Simulation summary

antiperovskite Ba₃SnO in Pm3̄m, (110) facet, outermost layer a half-occupied layer of Ba, subsurface BaSnO by r²SCAN+rVV10 => surface energy σ 0.65 J m-2
Mo0.381Cr0.619Si2 in P6222, random alloy by HSE06 => energy gap Eg (VBM → CB at K) 1.50 eV
half-Heusler ScPdSb in F4̄3m, (111) facet, outermost layer Sc, subsurface Pd, from the bulk band edges by r²SCAN => ionisation energy 3.33 eV
orthorhombic Nb₂Te₃O₁₁ in P2₁2₁2, (011) facet, outermost layer O (out of TeO₂), subsurface O, O, Te, O, TeO (out of TeO₂) and O, from the bulk band edges by HSE06 => conduction band minimum below the vacuum level 4.08 eV
monoclinic Na₂CO₃ (sodium carbonate) in C2/m, (110) facet, outermost layer a half-occupied layer of Na, subsurface O, from the bulk band edges by HSE06 => conduction band minimum below the vacuum level -0.67 eV
NaAuO2 in Cmcm, (110) surface, ending in Na over 2 O by r²SCAN => directionally averaged tensile surface stress -0.5 N/m
monoclinic Ag₃P₁₁ in Cm, neutral Ag vacancy, 2a position, fractional coordinates 0.29, 0, 0.03, silver-rich environment by r²SCAN => ΔEf without atomic relaxation 0.89 eV
orthorhombic Ag₂SnSe₂S in Cmc2₁, Se-site N by HSE06 => (-1/0) thermodynamic transition level above the valence band edge 0.46 eV, (-1/0) thermodynamic transition level below the conduction band edge 0.35 eV